[DFT (PBEsol)] Ba2Ga4SSe3Te4 [Pm] (remark: doubtful): mean electronic relative permittivity = 7.559, long-wavelength refractive index (mean over directions) = 2.749
[AM05] AsCa2ClMg2S2 [Imm2]: mean electronic relative permittivity = 6.058, long-wavelength refractive index (mean over directions) = 2.461
[r2SCAN+D4] AgCs2I6La [P-3m1]: mean electronic relative permittivity = 3.717, long-wavelength refractive index (mean over directions) = 1.928, birefringence (extraordinary less ordinary index) = 0.038
[r2SCAN meta-GGA] AsCl3F2Fr2O [Cm]: mean electronic relative permittivity = 2.570, long-wavelength refractive index (mean over directions) = 1.603
[DFT (PBEsol)] In3S6Sc2Y [C2/m], keeping the YSc2In3Se6 lattice (remark: doubtful): mean electronic relative permittivity = 9.122, long-wavelength refractive index (mean over directions) = 3.020
[r2SCAN+D3(BJ)] Cu2HfMgTe4 [I-42m], biaxial ε∥ = -3%, (001) plane (remark: doubtful): mean electronic relative permittivity = 9.029, long-wavelength refractive index (mean over directions) = 3.005
[r2SCAN+D4] Ca5O6Sr [C2/m], biaxial ε∥ = -1.5%, (001) plane: mean electronic relative permittivity = 3.539, long-wavelength refractive index (mean over directions) = 1.881
[PBEsol+D3(BJ)] Cl4LiMgNa [P2/m]: mean electronic relative permittivity = 2.698, long-wavelength refractive index (mean over directions) = 1.643
[DFT (PBEsol)] Li3PTe4 [I-42m] (remark: doubtful: it relaxed to a cell whose proportions differ from the given one's by over 8%): mean electronic relative permittivity = 8.433, long-wavelength refractive index (mean over directions) = 2.904, lowest optical phonon at the zone centre (negative if imaginary) = 10.89 cm⁻¹
[DFT-LDA] H6Na2Pd [Fm-3m], under uniaxial strain of +3% in the [001] direction: mean electronic relative permittivity = 3.615, long-wavelength refractive index (mean over directions) = 1.901, birefringence (extraordinary less ordinary index) = -0.003
[DFT-LDA] wurtzite-derived Mg2N3P: mean electronic relative permittivity = 4.202, long-wavelength refractive index (mean over directions) = 2.050
[AM05+U] ZnAl2O4 spinel [Fd-3m]: mean electronic relative permittivity = 3.338, long-wavelength refractive index (mean over directions) = 1.827, birefringence (extraordinary less ordinary index) = 0.000 [lab value: refractive index 1.8 (gahnite, at 589 nm)]